Simulation summary

HSE06 on r2SCAN geometries gives an O atom (of a hydroxyl; neighbours Ga at 2.02 Å (which has 5 O), In at 2.18 Å (5 O); H at 1.002 Å; 1.0 Å from the defect) at interstitial H (charge -1; as a hydroxyl; nearest metals Ga at 2.5 Å, In at 2.6 Å, In at 2.9 Å, Ga at 2.9 Å and In at 3.0 Å) in low-density amorphous InGaZnO4 (5.24 g/cm³) (remark: such values missed their lab check; a learned potential made the glass; metals trap two of the electrons, and in HSE06 such forms are almost never as stable as charge +1; includes a lasting rearrangement of the glass; the sign means little, as η is near 1) a ¹⁷O quadrupolar coupling constant C_Q of 4.22 MHz and an EFG asymmetry parameter η of 0.98.
r2SCAN ΔSCF on r2SCAN+rVV10 geometries gives an O atom (in C6H21HfN3O4Ta; bonded to Ta and Hf) of the adsorbed product of the step Ta-O-H* + Hf(NMe2)4 → Ta-O-Hf(NMe2)3* + HNMe2 (earlier: TaCl5 binds at O-H and loses Cl as HCl, then H2O replaces the grafted group's Cl with OH, releasing HCl (four times)) on (101) face of alpha-cristobalite SiO2 carrying 4.9 hydroxyls per square nanometre as single silanols (at a coverage of 0.61/nm²) (remark: not checked against measurements; the product may have lower forms) an O 1s core-level shift with respect to O bound to 2 H atoms in gaseous H2O of -3.57 eV, an initial-state O 1s chemical shift referenced to O bonded to 2 H atoms in the free H2O molecule of 0.13 eV and an O 1s core-level shift minus its initial-state part, relative to O bonded to 2 H in gas-phase H2O of -3.70 eV.
HSE06 on r2SCAN+rVV10 geometries gives an (010)-oriented 180° domain boundary in polar orthorhombic HfO2, space group Pca2_1 (with the tetragonal pattern reversed and the polar layers in register, which is locally Pbca, strained across the polar axis by +3% along a and 0% along b) (remark: not checked against measurements) a calculated VBM–CBM gap (of a single domain, on the supercell's k-mesh) of 6.12 eV, a calculated VBM–CBM gap (with the walls, on the supercell's k-mesh) of 5.99 eV, a VBM shift relative to a single domain of -0.01 eV and a conduction band offset relative to a single domain of -0.14 eV.